Y3SiO (Pnma)
functional: r²SCAN
distance between the nearest yttrium and oxygen atoms: 2.40 Å
distance between the nearest yttrium and silicon atoms: 2.83 Å

MgCuIn₄ (#140)
functional: r²SCAN
distance between the nearest magnesium and copper atoms: 2.82 Å
distance between the nearest copper and indium atoms: 2.87 Å

Y₃Mg₃N (#227)
functional: r²SCAN
distance between the nearest yttrium and nitrogen atoms: 2.52 Å
distance between nearest magnesium atoms: 2.92 Å

BaCuP₂ (#63)
functional: r²SCAN
distance between the nearest copper and phosphorus atoms: 2.36 Å
distance between nearest phosphorus atoms: 2.40 Å
distance between the nearest barium and phosphorus atoms: 3.19 Å

NiIr (#12)
functional: r²SCAN
distance between the nearest nickel and iridium atoms: 2.55 Å

Sr2PdPt (P4/mmm)
functional: r²SCAN
distance between the nearest strontium and platinum atoms: 3.16 Å
distance between the nearest strontium and palladium atoms: 3.21 Å

La₄PCl₅ (#12)
functional: r²SCAN+rVV10
distance between the nearest lanthanum and phosphorus atoms: 2.76 Å
distance between the nearest lanthanum and chlorine atoms: 2.90 Å

Hf₂NbMn₈Al (#156)
functional: r²SCAN
distance between nearest manganese atoms: 2.45 Å
distance between the nearest manganese and aluminum atoms: 2.88 Å
distance between the nearest hafnium and manganese atoms: 2.91 Å
distance between the nearest niobium and manganese atoms: 2.91 Å

Cu₅Al₂ (#66)
functional: r²SCAN
distance between nearest copper atoms: 2.47 Å
distance between the nearest copper and aluminum atoms: 2.51 Å

CaNi₂Si₃ (#12)
functional: r²SCAN
distance between the nearest nickel and silicon atoms: 2.25 Å
distance between nearest silicon atoms: 2.36 Å
distance between the nearest calcium and silicon atoms: 2.92 Å
distance between the nearest calcium and nickel atoms: 2.97 Å

C₂₄H₂₀BRb (#121)
functional: r²SCAN+rVV10
distance between the nearest carbon and hydrogen atoms: 1.08 Å
distance between nearest carbon atoms: 1.39 Å
distance between the nearest boron and carbon atoms: 1.64 Å
distance between the nearest rubidium and carbon atoms: 3.24 Å

LiGa₄VO₈ (#12)
functional: r²SCAN+U
distance between the nearest gallium and oxygen atoms: 1.86 Å
distance between the nearest vanadium and oxygen atoms: 1.98 Å
distance between the nearest lithium and oxygen atoms: 2.05 Å

CaBO2(OH) (P21)
functional: r²SCAN
distance between the nearest hydrogen and oxygen atoms: 0.98 Å
distance between the nearest boron and oxygen atoms: 1.35 Å
distance between the nearest calcium and oxygen atoms: 2.32 Å

Ni3Pt (Cmcm)
functional: r²SCAN
distance between the nearest nickel and platinum atoms: 2.50 Å
distance between nearest nickel atoms: 2.51 Å

YAg₃Ga (#59)
functional: r²SCAN
distance between the nearest silver and gallium atoms: 2.48 Å
distance between the nearest yttrium and silver atoms: 3.04 Å

V₄O₅F₇ (#1)
functional: r²SCAN+U
distance between the nearest vanadium and oxygen atoms: 1.63 Å
distance between the nearest vanadium and fluorine atoms: 1.90 Å